Calculated properties

sapphire (Al2O3), complex formed by Zr substituting for Al and Si substituting for Al, charge +1, spin 1/2, about C1 symmetry, nucleus: O with 1 Si at 1.69 Å, 2 Al at 1.90 to 2.17 Å and 1 Zr at 2.09 Å, 2.09 Å from the atom with the most spin by PBEsol on HSE06 geometries (remark: this charge is never the stable one) -> ¹⁷O A_iso -21.5 MHz, axial component of the ¹⁷O hyperfine tensor, (A∥ − A_iso)/2 -5.83 MHz, e²qQ/h for ¹⁷O -3.58 MHz, Voronoi spin population of the atom 0.074 electrons
product complex (PC) for SiF(OCH3)3 + CH3OH → Si(OCH3)4 + HF (protolysis, gas phase), singlet by r²SCAN-D4//ωB97X-D3(BJ) (remark: not checked against measurements) -> 298 K enthalpy referenced to the isolated reactants -0.3 kJ mol⁻¹
oxidative addition reaction IrH(PF3)3 + H2O → IrH2(OH)(PF3)3 in the gas phase by transition-state theory with Eckart tunneling on PBE0-D3(BJ)//ωB97X-D3(BJ) (remark: the same calculation in ωB97M-V missed its lab check on rates; may be far slower at low pressure) -> log10 rate constant (cm3 molecule-1 s-1, 100 °C, high-P limit) -27.4, log10 rate constant (cm3 molecule-1 s-1, 200 °C, high-P limit) -24.6, log10 rate constant (cm3 molecule-1 s-1, 300 °C, high-P limit) -22.7, log10 rate constant (cm3 molecule-1 s-1, 400 °C, high-P limit) -21.3
gaseous AsF4, name: arsenic tetrafluoride by binary-encounter-Bethe (BEB) theory on Hartree-Fock orbitals with an ωB97M-V threshold (remark: this method missed its lab check) -> peak total electron-impact ionisation cross-section 6.23 Å²